Task: estimate the RPBE//rev-vdW-DF2 result for an adsorbate layer of OH on NiAl(100) with Al termination (supercell area of 1.0 nm²) (remark: not checked against measurements; the surface itself rearranges).
Answer: E_f per adsorbate at 13.1 nm⁻² (average, referenced to H2O(g) and H2(g)) -1.24 eV and E_f per adsorbate at 17.1 nm⁻² (average, referenced to H2O(g) and H2(g)) -0.84 eV

Q: What does CCSD(T)//ωB97X-D3(BJ) give for the gas-phase dissociative electron attachment e⁻ + TeMePh → TeMe + Ph⁻ (remark: not checked against measurements)?
A: The thermodynamic threshold (T = 0 K) is 1.58 eV.

Q: What does PBEsol on HSE06 geometries give for a substitutional Ga impurity at the Al site paired with a substitutional C impurity at the O site in sapphire (Al2O3) (charge +1, spin 1/2, about C1 symmetry, nucleus: O with 4 Al at 1.85 to 2.17 Å, 2.5 Å from the atom with the most spin) (remark: this charge is never the stable one)?
A: The isotropic hyperfine interaction with the oxygen-17 nucleus is -23.0 MHz, the anisotropic part b of the ¹⁷O hyperfine interaction (A∥ = a_iso + 2b) is -10.2 MHz, the ¹⁷O quadrupole coupling constant is 1.95 MHz and the site spin magnetisation (Voronoi-cell integration) is 0.065 electrons.

Q: What does DFT (r2SCAN) give for cubic ZnS (F-43m) doped with Cl on 3.12% of the S sites (8.0×10²⁰ cm⁻³) (r2SCAN cell size and shape kept as before doping, periodically spaced neutral dopants, local point group -43m) (remark: not checked against measurements)?
A: The average distance from Cl to its nearest neighbors is 2.543 angstrom, the Cl off-center displacement is 0.00 angstrom and the average first-shell distance around the replaced atom in the undoped lattice is 2.334 angstrom.

Q: What does ωB97X-D3(BJ) give for Ta(CH3)2I3 + Al(CH3)3 → Ta(CH3)3I2 + Al(CH3)2I (gas-phase ligand exchange)?
A: The bond length r(Ta–I) (reactant 1, reacting bond) is 2.66 angstrom, the Ta-I Mayer BO (reacting bond, reactant 1) is 1.18, the Hirshfeld partial charge on the Ta atom of the first reactant is 0.52 e, the length of the reacting Al–C bond in the second reactant is 1.96 angstrom, the Mayer bond order (MBO) of the reactive Al–C bond in the second reactant is 1.05 and the aluminum partial charge in reactant 2 (Hirshfeld scheme) is 0.59 e.

Q: What does RPBE ΔSCF on r2SCAN+rVV10 geometries give for a surface W atom (bonded to H and 10 W, and to C of the adsorbate; level with the adsorbate-free surface's top heavy atom) beside intact adsorbed Pt(MeCp)Me3 on pristine W(110) (surface coverage 0.88 nm⁻²) (remark: its lab check passed, but had no case like this; partly dissociated, with a bond stretched by over 18%; at best metastable, as a reacted form is lower)?
A: The W 4f7/2 core-level binding energy relative to E_F (calibrated against one experimental peak) is 31.18 eV and the tungsten 4f7/2 core-electron binding energy shift (ΔCEBE) from the same level in the substrate is -0.21 eV.

Task: estimate the r2SCAN+rVV10 result for the etch step (*Ge)SiH3 + HCl(g) → *GeH + SiH3Cl(g) (HCl breaking the last Si-Ge back bond) on Ge(111):H (1 H per top Ge) (cell area 1.25 nm²).
Answer: change in surface-normal dipole per cell at the TS vs. the pre-reaction surface (outward positive) -0.43 e Å, Hirshfeld atomic charge q(Ge) of the reacting atom at the TS 0.07 e, Hirshfeld atomic charge q(Si) of the reacting atom at the TS 0.28 e, Hirshfeld atomic charge q(Cl) of the reacting atom at the TS -0.27 e, Hirshfeld atomic charge q(H) of the reacting atom at the TS -0.03 e and outward dipole difference per cell, μ_final − μ_initial, between the surfaces after and before the step, with any gaseous product desorbed -0.01 e Å

Q: What does rev-vdW-DF2 give for CO2 adsorbed on Ir(111) precovered with 7.8 CO per nm² (1.03 nm² cell)?
A: The net atoms-in-molecules (AIM) charge of the adsorbate is -0.01 e, the change in work function due to adsorption is -0.01 eV and the highest adsorbate normal-mode frequency (harmonic approximation) is 2354 cm^-1.

Q: What does PBEsol (partly with r2SCAN force constants) + T-matrix give for Co on Ga's site in β-Ga2O3 in C2/m (octahedral Ga site, neutral) (remark: not checked against measurements)?
A: The lowest-lying phonon scattering resonance frequency, phase-shift derived, sharp or broad is 5.1 THz.

Task: estimate the harmonic transition-state theory on optB88-vdW//rev-vdW-DF2 result for the elementary step Si2Cl6* → SiCl2SiCl3* + Cl* on the Si termination of CoSi2(111) at 5.4 nm⁻² Co precoverage (supercell area of 1.12 nm²) (remark: the same calculation in rev-vdW-DF2 missed its lab check on clean surfaces' barriers; the saddle is mainly another motion than the bond's breaking; may be too fast, as any rise to the separated fragments isn't counted).
Answer: log10 of the forward rate constant in s⁻¹ at 200 °C 11.2, log10 of the forward rate constant in s⁻¹ at 300 °C 11.4, log10 of the forward rate constant in s⁻¹ at 400 °C 11.5 and log₁₀ of the surface reaction probability per collision from the gas phase at 300 °C 0.0

Task: estimate the DFT (r2SCAN) result for an O atom (bonded to 3 Ga; 2.92 Å from the defect) at an O vacancy holding one H (charge +1; as H on metal; the missing O was bonded to 2 Ga and 1 Zn; nearest metals Ga at 1.8 Å, Zn at 2.1 Å, Ga at 2.7 Å, Ga at 3.6 Å and Ga at 3.6 Å) in amorphous Ga-Zn-O with Ga:Zn = 2:1 (remark: such values missed their lab check; a learned potential made the glass).
Answer: electric quadrupole coupling constant C_Q of the O-17 nucleus 5.98 MHz and electric field gradient asymmetry parameter 0.16

Q: What does DFT (r2SCAN) give for a substitutional Si impurity at the Al site in MgAl2O4 spinel (remark: this charge state isn't settled)?
A: The minimum Si–O interatomic distance in charge state 0 is 1.77 angstrom and the distance of the Si atom from the lattice site, charge 0 is 0.10 angstrom.

Q: What does HSE06 on r2SCAN geometries give for an O atom (bonded to 1 In and 2 Ga; 3.63 Å from the defect) at interstitial H (charge -1; as H on metal; nearest metals Ga at 1.5 Å, Ga at 1.7 Å, Ga at 2.9 Å, In at 3.0 Å and In at 3.3 Å) in amorphous In-Ga oxide (In:Ga = 1:1) (remark: such values missed their lab check; a learned potential made the glass; usually not the lowest form at this charge)?
A: The electric quadrupole coupling constant C_Q of the O-17 nucleus is 4.39 MHz.

Q: What does r2SCAN+rVV10 on rescaled rev-vdW-DF2 geometries give for the Ti5Si3(0001) slab with one In atom substituted at the Ti site 1.1 Å below its Si/Ti-terminated surface (remark: the same calculation in rev-vdW-DF2 missed its lab check on pure metals; the slab may have a lower magnetic state)?
A: The substitution energy of In for Ti (In referenced to gas-phase InH3 minus 3/2 H2, Ti to solid Ti) is 0.13 eV and the seg. energy (ref. like site at depth 3.8 Å, negative favors this site) is -0.43 eV.

Q: What does DFT (r2SCAN) give for polar o-HfO2 with 6.25% of the cations replaced by Eu and 1.56% of the O sites left vacant as compensation (σ = 0, Hf30Eu2O63 SQS (one configuration), homogeneous P reversal through P4_2/nmc) (remark: the same calculation in r2SCAN+rVV10 missed its lab check; the tetragonal structure is distorted; real films switch at far lower fields)?
A: The E_c,int from the path's maximum slope, forward direction is 15.2 MV/cm and the intrinsic E_c from the steepest slope of the path (backward) is 11.1 MV/cm.

Q: What does DFT-PBEsol give for the band of the bend of OH bonded to Si (mixed with the Si-O stretch of OH bonded to Si; motion of the slab's own bonds; one mode per cell) on amorphous SiO2 with 2.1 OSiMe3 and 2.1 OH per nm² (1.5 nm² cell) (remark: not checked against measurements; one small patch, and a learned potential made the glass)?
A: The integrated IR absorption intensity per cell, polarised along the surface normal is 0.3 km/mol.

Q: What does hybrid DFT (HSE06) give for interstitial H near SiO2 on the (0001)/(000-1) faces of 4H-SiC, model 3 (1.7 Å into the 4H-SiC from interface 1, the Si face, (0001), of 4H-SiC against SiO2, bonded to 1 C at charge +1, bonded to 3 Si at charge -1) (remark: one site in one model; a metastable level; this method missed its lab check)?
A: The 0/-1 CTL referenced to the VBM of amorphous SiO2 is 3.96 eV and the conduction band minimum of amorphous SiO2 minus the (0/-1) charge transition level is 3.51 eV.

Task: estimate the RPBE//r2SCAN+rVV10 result for the reaction Ga(CH3)3(g) → Ga(CH3)2* + CH3* (dissociative adsorption; Ga(CH3)2 goes to the Bi atom and CH3 to the Ga atom) at two bonded surface atoms (bare Ga and bare Bi) on GaAs(110) surface without adsorbates (1.35 nm² supercell) (remark: r2SCAN+rVV10 missed its lab check on barriers; a barrierless path may exist).
Answer: energy barrier from a local minimum to a saddle point, largest along the path 0.19 eV, apparent barrier referenced to separated reactants 0.62 eV, energy barrier of the reverse step 0.61 eV and effective energy barrier (largest climb from any state to any later state on the path) 0.62 eV

Task: estimate the ωB97X-D3(BJ) result for the gas-phase reactant complex of WO2Cl2 + CH3CH(CH3)OH -> WO2(CH3CH(CH3)O)Cl + HCl (protolysis) (in the singlet electronic state).
Answer: molar entropy at 298 K and 1 bar referenced to the isolated reactants -177.0 J/(mol K) and Hirshfeld charge of the first reactant fragment -0.27 e

Task: estimate the HISS result for an O vacancy near the a-Al2O3/ZnO(11-20) interface (site in the amorphous Al2O3 film, 3.5 Å off interface 2, CN = 3 (Al)) (remark: one site in one model; a nearby site is lower; a lower state of another sort isn't counted; not converged with the cell's size; a lower structure may be missing; the same calculation in HSE06 missed its lab check).
Answer: effective U for charge state +1 0.39 eV

Task: estimate the binary-encounter-Bethe (BEB) theory on G0W0 levels//ωB97X-D3(BJ) result for gaseous ZnEt2(NHMe2) (name: (dimethylamine)diethylzinc) (remark: this method missed its lab check).
Answer: peak value of the total electron ionisation cross-section Q_ion 24.4 Å²

Task: estimate the DFT (r2SCAN) result for an In atom (bonded to 5 O; to 6 O without the defect; 2.94 Å from the defect) at an O vacancy holding two H (charge +2; as one H on metal and a hydroxyl; the missing O was bonded to 2 In and 1 Ga; nearest metals Ga at 1.7 Å, In at 2.3 Å, In at 2.9 Å, In at 3.3 Å and Zn at 3.4 Å) in non-crystalline In–Ga–Zn oxide with [In]:[Ga]:[Zn] = 3:1:1 (remark: such values missed their lab check, which had only other elements; a learned potential made the glass; includes a lasting rearrangement of the glass; the sign means little, as η is near 1).
Answer: indium-115 quadrupolar coupling C_Q 184 MHz and electric field gradient asymmetry parameter 0.93

Q: What does RPBE give for the symmetric [1-210]-tilt grain boundary on (30-31) in hcp Ru (loaded normal to the GB at 0 K, lateral dimensions fixed, 60-site bicrystal, minimum width 2.7 Å, GB spacing 12 Å, 450 eV cutoff, strain relative to the clean bicrystal length, tension positive) (remark: a lower structure of the boundary may exist; the cell's two boundaries interact)?
A: The σ_nn(ε = 14.25%) is 26.6 GPa.

Task: estimate the r2SCAN+rVV10 result for the reaction Ta-N + H2 → Ta-H + H-N of one molecule with one Ta-N bond in amorphous phase of Ta3N5 (after reaction at a representative 2.15 Å Ta–N bond, attacked Ta with 6 N neighbours, leaving N with 4 Ta at 77°, 103°, 163° to the bond) (remark: a learned potential made the glass; the attacked bond doesn't fully break).
Answer: leaving-group distance d(Ta–N_lg) at the attacked Ta 2.28 angstrom, d(Ta–H) between the attacked atom and the attacking atom from the molecule 1.86 angstrom, internuclear distance r between the attacking and transferred H atoms of the molecule 2.17 angstrom and leaving N–transferred H separation 1.04 angstrom